Computed values

According to HSE06, Se on C's site in 4H-SiC in P63mc (4H polytype, charge +1, spin 1/2, on the hexagonal site of C, about Cs symmetry, nucleus: C with 4 Si at 1.84 to 1.89 Å, 1.84 Å from the atom with the most spin) has a principal ¹³C hyperfine coupling constant of smallest magnitude of 48.7 MHz, a ¹³C hyperfine tensor eigenvalue with the second-largest absolute value of 49.2 MHz, a ¹³C hyperfine principal value A_zz (largest in magnitude) of 51.8 MHz and a core spin-polarisation contribution to the ¹³C Fermi contact term of 1.04 MHz.
At the binary-encounter-Bethe (BEB) theory on G0W0 levels//ωB97X-D3(BJ) level, gaseous Zn(OEt) (name: ethoxozinc) (remark: not checked against measurements) shows an incident electron energy at maximum ionization cross section of 83 eV.
According to optB88-vdW//rev-vdW-DF2, the reaction 1/2 [ScI3]2(g) + 5/2 SiH3CH3(g) → ScSi(s) + 3/2 SiI2(g) + 5/2 H2(g) + 5/2 CH4(g) (remark: this method missed its lab check, putting depositions too far uphill) has an electronic energy change of the reaction, ΔE of 2.55 eV, a Gibbs free energy of reaction at 200 °C and 1 bar partial pressure of each gas of 0.57 eV, a Gibbs free energy of reaction at 300 °C and 1 bar partial pressure of each gas of 0.17 eV and a Gibbs free energy of reaction at 400 °C and 1 bar partial pressure of each gas of -0.23 eV.
According to ωB97X-D3(BJ), the product complex of the gas-phase ligand exchange Hf(N(CH3)2)4 + SiH2Cl2 → Hf(N(CH3)2)3Cl + SiH2ClN(CH3)2 (singlet) has a Hf-N bond length (bond that breaks during the reaction) of 2.42 Å, a Mayer bond index of the Hf-N bond that the reaction cleaves of 0.37, a Si-Cl bond length (bond that breaks during the reaction) of 4.13 Å, a Mayer bond index of the Si-Cl bond that the reaction cleaves of 0.00, a r_Hf–Cl (bond formed during the reaction) of 2.39 Å and a Mayer bond order of the Hf–Cl bond formed in the reaction of 1.07.
According to r2SCAN ΔSCF on r2SCAN+rVV10 geometries, a surface O atom (bonded to H and Hf, and to Zr of the adsorbate; 1.5 Å below the adsorbate-free surface's top heavy atom) beside the adsorbed product of the step O-H* + ZrCl4 → O-ZrCl3* + HCl on a-HfO2 with OH coverage of 6.7 nm⁻² (coverage 0.84 per nm²) (remark: its lab check passed, but had no case like this; one small patch, and a learned potential made the glass; the product may have lower forms) has an O 1s binding energy (referenced to the vacuum level of the adsorbate-free surface, calibrated to one measured line) of 536.53 eV, an O 1s core-level shift with respect to the substrate line of 2.18 eV, an O 1s XPS shift due to initial-state effects, measured from the substrate's own peak of 1.22 eV and a screening component of the substrate-referenced oxygen 1s binding-energy shift of 0.96 eV.
At the r2SCAN ΔSCF on r2SCAN+rVV10 geometries level, a C atom (in CH3AlCl; bonded to 3 H and Al) of reacted AlMe2Cl (split into CH3AlCl (on O) and C2H6 (with CH3 from the slab, with no bond to the surface)) on (101) surface of α-cristobalite SiO2 with OCH3 at a coverage of 4.9 nm⁻² (coverage 0.61 per nm²) (remark: its lab check passed, but had no case like this; other products may be lower) shows a C 1s binding energy (referenced to the vacuum level of the adsorbate-free surface, calibrated to one measured line) of 287.98 eV.
According to DD-r2SCAN, Al replacing Si in zirconium(IV) silicate in I41/amd (net spin 1 μB at charge 0 and 0 μB at charge -1) (remark: the same atoms are lower as another defect; such values missed their lab check) has an emission FWHM at 0 K for electron capture in charge state 0 of 0.64 eV.
According to r2SCAN+rVV10, the band of the C-H stretch of CH bonded to two C and Ru (4 modes per cell) at the reacting site after the step C5H5* → C5H4* + H* (earlier: Cp is adsorbed alone) on clean Ru(0001) surface (1.0 nm² cell) (remark: such values missed their lab check in r2SCAN+rVV10; the product may have lower forms) has a mean harmonic wavenumber weighted by IR intensity of 3154 cm-1, a 0→1 transition wavenumber (Morse oscillator estimate) of 3023 cm-1 and a harmonic vibrational frequency upon H-to-D isotopic substitution of 2330 cm-1.
According to HSE06 on r2SCAN geometries, an O atom (bonded to 1 In and 2 Zn at 1.91 to 2.07 Å) in amorphous In-Zn oxide (In:Zn = 5:1) (defect-free, quenched sample 3) (remark: such values missed their lab check; a learned potential made the glass) has a C_Q(¹⁷O) of 4.64 MHz.
At the ωB97M-V/SMD//B3LYP-D4 level, the aqueous oxidation of the Si-Ge bond of SiF3-Ge(GeH3)3 (a cluster model of SiGe) by HO2⁻ (3 further explicit waters, etchant at 1 mol/L, multistep oxidation) (remark: this method missed its lab check) shows an electronic energy of the reactant complex relative to the isolated reactants of -31.1 kJ/mol, a ΔE_elec of the intermediate (adduct) vs. separated reactants of -123.1 kJ/mol, an electronic energy of the second transition state relative to the separated reactants, Ge-O forms, Si-Ge breaks, O-O breaks and H transfer of -79.2 kJ/mol and a relative electronic energy of the product complex (separated reactants set to zero) of -582.5 kJ/mol.
According to transition-state theory with Eckart tunneling on ωB97M-V//ωB97X-D3(BJ), the gas-phase protolysis ScCp2Cl + N2H4 → Sc(NH2NH)CpCl + CpH (remark: this method missed its lab check on rates) has a log10 per-collision reaction probability (HPL, 100 °C) of -13.5, a log10 per-collision reaction probability (HPL, 200 °C) of -11.9, a log10 per-collision reaction probability (HPL, 300 °C) of -10.8 and a log10 per-collision reaction probability (HPL, 400 °C) of -10.0.
At the r2SCAN level, diffusion of N-site Be via N vacancies in TiTaN2 (titanium tantalum nitride) in I41/amd (an ordered alloy) (remark: this method missed its lab check; diffusion in real samples may be far faster) shows an E_a for diffusion, equilibrium c_v, vs. N2 of 4.29 eV.
According to r2SCAN, V_O with added N near the a-HfO2/a-SiO2 interface (0.3 Å into the amorphous HfO2 from interface 1) (remark: one site in one model; not checked against measurements) has an E_bind of N (isolated-atom reference, positive = stable against loss of the atom), same charge +1 with and without the atom of 4.12 eV, an E_bind of N (isolated-atom reference, positive = stable against loss of the atom), same charge 0 with and without the atom of 5.07 eV and a binding energy of N relative to a free N atom (positive if bound), Fermi level at the CBM of amorphous HfO2 of 8.69 eV.
According to r2SCAN with HSE06 band edges, K replacing Ga in Ga3AlP4 (gallium aluminum phosphide) in P-43m (an ordered alloy, with the pure elements as reservoirs) (remark: not converged with the cell's size; not checked against measurements) has a defect formation enthalpy with the Fermi energy at midgap of 4.00 eV and a stable charge state q at midgap E_F of -1 e.
According to PBEsol, zinc-doped Hf0.5Zr0.5O2, monoclinic P21/c polymorph, 3.12% cation-site substitution, 1.56% of O sites vacant as compensation (clamped to the polar phase's (111) plane at +2% biaxial strain, in its own lowest orientation, one quasi-random Zr16Hf15ZnO63 cell) (remark: not checked against measurements) has a smallest pseudocubic lattice constant of 4.951 Å, an intermediate pseudocubic lattice constant of 5.107 Å and a length of the longest pseudocubic cell edge of 5.315 Å.
At the HSE06 at r2SCAN's lattice level, the complex formed by interstitial H and interstitial H in cubic yttrium sesquioxide in Ia-3 (charge 0, C1 symmetry, local vibrational mode: the highest of 6, mainly a stretch of O-H) (remark: the structure may be metastable in r2SCAN) shows a harmonic wavenumber of 3502 cm-1.